First-principles data

Q: What does r²SCAN+rVV10 on r²SCAN geometries give for the recoil ejection of AlF from the surface of fluorinated α-Al2O3(0001), with 15.3 bridging F per nm², then modified (O replaced by 2 F: 2.2 per nm²) (outward momentum normal to the surface imparted to the entire AlF moiety, attached via 4 Al–F bonds with its Al lying 1.34 Å beneath the topmost atom, 1.37 nm² simulation cell, 0 K) (remark: not checked against measurements)?
A: The rigid separation energy of neutral AlF from the surface (no atoms relaxed) is 13.67 eV.

Q: What does r2SCAN meta-GGA give for C_{O} in A-lanthanum(III) oxide (spin magnetic moments of 1 and 2 μB in charge states +1 and 0, respectively, metastable in charge state 0) (remark: one charge is never the lowest (negative U); from an extrapolated curve; such barriers missed their lab check, and real ones can be far lower)?
A: The classical electron capture barrier at charge +1 from the configuration coordinate diagram is 0.05 eV and the nonradiative electron capture barrier in the Marcus approximation, charge state +1 before capture is 0.06 eV.